DFT results

formula & space group & case & method & remark & result \\
\hline
AlGaSb2 & No. 156 & - & GGA-PBEsol & - & calculated largest energy gap near the Fermi level 0.278 eV; calculated ε(lowest unoccupied) − ε(highest occupied) 0.278 eV \\
Al4CuRu(100) surface & No. 97 & 11.9 Å film & vdW-DF-C09 & - & workfunction 4.06 eV \\
γ-CuTi(001) surface & No. 129 & 11.7 Å film & r²SCAN & - & E_surf 2.71 J/m^2 \\
Mn3Pt & P63/mmc & (10-10) surface, 8.9 Å film & LDA & doubtful & E_surf 3.09 J/m^2 \\
KCaCO3F & P-6m2 & (11-20) surface, 5.2 Å film & PET-OMAD-S+D3(BJ) (machine-learned potential) & - & E_surf 0.65 J/m^2 \\
Ni3PtSi4 & No. 6 & Au_{Ni} center (site 2 of 3), 8.33% Au & r²SCAN & - & length of lattice vector a 5.265 angstrom; cell parameter along the b axis 3.443 angstrom; lattice parameter c 5.749 angstrom; mean dopant-site bond length (CN = 10) 2.644 angstrom; change in average atomic volume 2.353 % \\
Fe2PCl & P4mm & - & rev-vdW-DF2 & - & magnetic moment per atom 1.06 μB per atom \\
NiCoFe2(110) surface & No. 123 & 4.1 Å film & AM05 & doubtful: the cells may differ in a second way, such as a distortion that only some of them made, so their differences needn't come from the stated change & D(E) averaged from about 0.2 eV below to about 0.2 eV above E_F 0.823 states/eV per atom; spin polarisation in the vicinity of the Fermi level -61.21 %; max. atomic spin moment m_s 2.944 μB \\
manganese phosphide(100) surface & No. 62 & 10.4 Å film & LDA & doubtful & D(E) averaged from about 0.2 eV below to about 0.2 eV above E_F 0.981 states/eV per atom \\
η-Hf3N2 & R-3m & - & GGA-PBEsol & - & atomic volume 13.6 Å^3/atom \\
GeBi2Se4 & No. 160 & neutral Ge_{i} center, 28-atom cell, from the pure elements & rev-vdW-DF2 & doubtful & formation energy 1.53 eV \\
GeTi3O8 & No. 12 & neutral V_{O} center (site 1 of 3), 48-atom cell, from the pure elements & r2SCAN+D3(BJ) & - & formation energy 4.58 eV \\